Compound  Case  Theory  Remark  Core-level Ti 2p3/2 binding-energy shift (relative to the substrate's own line) [eV]
TiN(111), with a full layer of F in the places of the next N  surface Ti atom (bonded to 3 N and 3 F; 1.3 Å below the surface's top heavy atom; one of 12 alike)  RPBE ΔSCF on r²SCAN+rVV10 geometries  its lab check passed, but had no case like this; an idealized termination  -0.18
bare TiSi₂ (001) substrate (C54 phase)  surface Ti atom (bonded to 8 Si, and to N of the adsorbate; level with the adsorbate-free surface's top heavy atom) beside intact adsorbed NH3, coverage 0.64 per nm²  PBEsol ΔSCF on r²SCAN+rVV10 geometries  its lab check passed, but had no case like this; the thin slab distorts; the surface is metastable, as it has a lower form  0.60
fluorinated anatase TiO2(001), with 4.7 terminal F per nm²  surface Ti atom (bonded to F and 4 O; 1.4 Å below the surface's top heavy atom; one of 6 alike)  HSE06 ΔSCF on r²SCAN+rVV10 geometries  its lab check passed, but had no case like this; the real surface's full reconstruction is left out; less sure for a transition metal in a compound  -0.10